GGA-PBEsol run on PbCdTe2 in R-3m, (11-20) surface, 8.8 Å film finished: E_surf = 0.29 J m⁻²
GGA-PBEsol run on tetragonal LaC2 (110), 13.8 Å thick layer finished: E_surf = 0.64 J m⁻²
MACE-MPA-0+D3(BJ) (machine-learned potential) run on MgZnO2 in R-3m, (10-10) surface, 5.3 Å film finished: E_surf = 2.05 J m⁻²
PBE+D3(BJ) run on BaSi2 (11-20) in P6/mmm, #191, 4.1 Å thick layer (remark: doubtful: it includes the strain energy of another functional's geometry) finished: E_surf = 0.73 J m⁻²